BaPd$_{3}$O$_{4}$ (Cmmm) | PET-OMat-S (machine-learned potential) (remark: without LO-TO splitting) | highest zone-center phonon frequency 535 cm-1
Ba$_{2}$Si$_{3}$O$_{8}$ (C2/m) | rigid-ion Morse (force field) (remark: without LO-TO splitting) | highest zone-center phonon frequency 1006 cm-1
Fe$_{5}$B$_{2}$ (C2/c) | r²SCAN (remark: doubtful; without LO-TO splitting) | highest zone-center phonon frequency 642 cm-1
BaAg2Ga3 (P6/mmm) | HSE (remark: without LO-TO splitting) | highest zone-center phonon frequency 170 cm-1
Ti$_{5}$WPt$_{4}$ (P4/mmm) | MACE-MPA-0 (machine-learned potential) (remark: without LO-TO splitting) | highest zone-center phonon frequency 269 cm-1
MnFe2PtNi2 (Pmmm) | SevenNet-l3i5 (machine-learned potential) (remark: doubtful: it relaxed to a cell whose proportions differ from the given one's by over 8%; without LO-TO splitting) | highest zone-center phonon frequency 246 cm-1
Ru$_{5}$NiCu$_{4}$ (P3m1) | SevenNet-0 (machine-learned potential) (remark: without LO-TO splitting) | highest zone-center phonon frequency 273 cm-1
Sr$_{4}$Al$_{5}$La (P4/mmm) | GGA-PBEsol (remark: without LO-TO splitting) | highest zone-center phonon frequency 194 cm-1
Nb$_{8}$Ni (I4/mmm) | MACE-MPA-0 (machine-learned potential) (remark: without LO-TO splitting) | highest zone-center phonon frequency 204 cm-1
CsInTlBi (R3m) | MACE-MPA-0 (machine-learned potential) (remark: without LO-TO splitting) | highest zone-center phonon frequency 79 cm-1
ZrTi$_{2}$V$_{6}$ (C2/m) | GGA-PBEsol (remark: without LO-TO splitting) | highest zone-center phonon frequency 249 cm-1
Os$_{4}$O$_{5}$ (Cmcm) | GGA-PBEsol (remark: without LO-TO splitting) | highest zone-center phonon frequency 927 cm-1
Hf$_{2}$TaVGe$_{2}$ (Immm) | GGA-PBEsol (remark: without LO-TO splitting) | highest zone-center phonon frequency 312 cm-1
TiNb$_{2}$Mo (Immm) | MACE-MPA-0 (machine-learned potential) (remark: without LO-TO splitting) | highest zone-center phonon frequency 223 cm-1
Ti$_{4}$CrNi$_{3}$ (P4/mmm) | PET-OMat-S (machine-learned potential) (remark: without LO-TO splitting) | highest zone-center phonon frequency 300 cm-1
half-Heusler MgPtSn | rVV10 (remark: without LO-TO splitting) | highest zone-center phonon frequency 219 cm-1